Computed values

Crystal	System	Functional	Remark	Result
H-covered Si(001)-2×1	reaction SiH3(g) + H* → SiH4(g) (abstraction by a radical) at a surface Si atom, 2.36 nm² cell	transition-state theory on rev-vdW-DF2//r2SCAN+rVV10	r2SCAN+rVV10 missed its lab check on barriers; a barrierless path may exist	log10 of the rate in s⁻¹ per unoccupied site for gas-phase reactant at 1 Torr crossing the barrier at 400 °C 4.7; log10 of the rate in s⁻¹ per unoccupied site for gas-phase reactant at 1 Torr crossing the barrier at 600 °C 4.5; log10 of the rate in s⁻¹ per unoccupied site for gas-phase reactant at 1 Torr crossing the barrier at 800 °C 4.5; log10 of the rate in s⁻¹ per unoccupied site for gas-phase reactant at 1 Torr crossing the barrier at 1000 °C 4.4
α-cristobalite SiO<sub>2</sub>(101) with 4.9 ≡Si-OH per nm² (one OH per surface Si bearing it)	etch step (*O)3SiF + HCl(g) → (*O)2SiClF + *OH (HCl breaking the Si-O back bond), 1.63 nm² supercell	transition-state theory on HSE06-D3(BJ)//r2SCAN+rVV10	r2SCAN+rVV10 missed its lab check on barriers	base-10 logarithm of the forward rate per unoccupied site in s⁻¹, from the gas at 1 Torr, 25 °C -17.5; base-10 logarithm of the forward rate per unoccupied site in s⁻¹, from the gas at 1 Torr, 250 °C -9.1; base-10 logarithm of the forward rate per unoccupied site in s⁻¹, from the gas at 1 Torr, 600 °C -4.5; log10 of the rate constant (s⁻¹) from the adsorbed state at 25 °C -15.4; log10 of the rate constant (s⁻¹) from the adsorbed state at 250 °C -3.7; log10 of the rate constant (s⁻¹) from the adsorbed state at 600 °C 2.5